{"formula": "Ca2Mn2Si4O11(OH)4·2H2O", "sg": "C2", "xc": "r2SCAN+U", "me* [m_e]": 13.00}
{"formula": "Np2Rb3Te6Y", "sg": "C2/m, monoclinic", "xc": "r2SCAN+rVV10", "me* [m_e]": 0.58}
{"formula": "Rb2C6O4Br2·2H2O", "sg": "P2_1/c, monoclinic", "xc": "r2SCAN+rVV10", "me* [m_e]": 12.00}
{"formula": "F3OV", "sg": "P2_1/c, monoclinic", "xc": "r2SCAN+rVV10", "me* [m_e]": 23.00}
{"formula": "AsKS3", "sg": "P2_1, monoclinic", "xc": "r2SCAN+rVV10", "me* [m_e]": 0.69}
{"formula": "AmFeKO6Sr", "sg": "F-43m, cubic", "xc": "r2SCAN+U", "me* [m_e]": 6.20}
{"formula": "O2V", "sg": "P2_1/c, monoclinic", "xc": "r2SCAN+U", "me* [m_e]": 3.80}
{"formula": "Br6GeLi2Mn", "sg": "R3, rhombohedral", "xc": "r2SCAN+U+rVV10", "me* [m_e]": 2.10}
{"formula": "Br8P2Pt", "sg": "C2/m, monoclinic", "xc": "r2SCAN+rVV10", "me* [m_e]": 0.72}
{"formula": "BrHITl", "sg": "R3m, rhombohedral", "xc": "r2SCAN+rVV10", "me* [m_e]": 0.55}
{"formula": "Br5LiMnTl2", "sg": "Cmc2_1, orthorhombic", "xc": "r2SCAN+U+rVV10", "me* [m_e]": 0.68}
{"formula": "LaTe2O5Br", "sg": "I4/mmm", "xc": "r2SCAN+rVV10", "me* [m_e]": 0.62}
{"formula": "O5SeZr", "sg": "C2/c, monoclinic", "xc": "DFT (r2SCAN)", "me* [m_e]": 0.87}
{"formula": "AcNaP2S6", "sg": "P-1, triclinic", "xc": "DFT (r2SCAN)", "me* [m_e]": 1.10}
{"formula": "Cl4Cu4O12Te5", "sg": "P4/n, tetragonal", "xc": "DFT (r2SCAN)", "me* [m_e]": 42.00}
{"formula": "Ag5Br8Cr", "sg": "Cmmm, orthorhombic", "xc": "r2SCAN+U+rVV10", "me* [m_e]": 4.80}
{"formula": "GdLiSSe", "sg": "R3m, rhombohedral", "xc": "DFT (r2SCAN)", "me* [m_e]": 0.58}
{"formula": "MoO3", "sg": "R3c, rhombohedral", "xc": "DFT (r2SCAN)", "me* [m_e]": 1.60}
{"formula": "Bi2TeSeCl2", "sg": "P3m1", "xc": "r2SCAN+rVV10", "me* [m_e]": 0.40}
{"formula": "Ba3PuSe7", "sg": "Imm2, orthorhombic", "xc": "r2SCAN+rVV10", "me* [m_e]": 14.00}
{"formula": "CaAlGeF", "sg": "P4/nmm", "xc": "DFT (r2SCAN)", "me* [m_e]": 0.28}
{"formula": "SrVAsO6", "sg": "P-31c", "xc": "DFT (r2SCAN)", "me* [m_e]": 1.40}
{"formula": "Bi6MgO16S2", "sg": "C2, monoclinic", "xc": "DFT (r2SCAN)", "me* [m_e]": 0.65}
{"formula": "FeOCl-type ClNZr", "xc": "r2SCAN+rVV10", "me* [m_e]": 0.57}